DFT results

Formula, Symmetry, Method, ΔE_mix vs. Cmc21 Ga₃AsSb₂ and Cmc21 Ga₃AsP₂ [meV atom⁻¹]
Ga6As2Sb3P, Cm, PBEsol, 26.98